Q: What does BEEF-vdW give for a (10-10) slab of LaCuIn [P-62m] (film 12.9 angstroms in thickness) (remark: doubtful: it includes the strain energy of another functional's geometry)?
A: The surface energy γ is 1.04 J m⁻².

Task: estimate the r2SCAN meta-GGA result for a (11-20) slab of MgLaPt4Al2 [R-3m] (film 6.4 angstroms in thickness).
Answer: surface energy γ 1.36 J m⁻²

Task: estimate the WC result for a (001) slab of Ca4PtAu [C2/c] (film 10.9 angstroms in thickness) (remark: doubtful: it includes the strain energy of another functional's geometry).
Answer: surface energy γ 0.91 J m⁻²

Task: estimate the r2SCAN meta-GGA result for the (101) surface of MnNi2Ga3 [P4/mmm] (10.5 Å film).
Answer: surface energy γ 1.61 J m⁻²

Task: estimate the HSE06 hybrid DFT result for a (110) slab of MgSc2Ni [P4/mmm] (film 6.8 angstroms in thickness) (remark: doubtful: it includes the strain energy of another functional's geometry).
Answer: surface energy γ 1.20 J m⁻²

Q: What does HSE06 hybrid DFT give for a (110) slab of Fr2RbLuF6 [Fm-3m] (film 10.2 angstroms in thickness)?
A: The surface energy γ is 0.25 J m⁻².

Task: estimate the r2SCAN meta-GGA result for a (010) slab of Ca6AgGa5 [Cmmm] (film 23.0 angstroms in thickness).
Answer: surface energy γ 0.82 J m⁻²

Q: What does HSE06 hybrid DFT give for a (101) slab of Sc4Zr5 [I4/mmm] (film 8.1 angstroms in thickness) (remark: doubtful: it includes the strain energy of another functional's geometry)?
A: The surface energy γ is 1.55 J m⁻².